thermal-mode ALD Rh on Rh(111) (precursor: RhH(CO)₄, co-reactant: H₂O₂), doses: 10 Pa for 2 s then 100 Pa for 10 s, with 5 s purges by a mean-field microkinetic model on r2SCAN+rVV10//rev-vdW-DF2 (worse than guessing on published processes) (remark: this model missed its lab check; the model has no sink for the precursor's carbon, so any that stays limits growth; the slab's lower magnetic state isn't used; unlimited, CVD-like growth from an endless supply of gas) => net Rh growth per cycle (200 °C) 640 atoms/nm², net Rh growth per cycle (300 °C) 73000 atoms/nm², net Rh growth per cycle (400 °C) 140000 atoms/nm²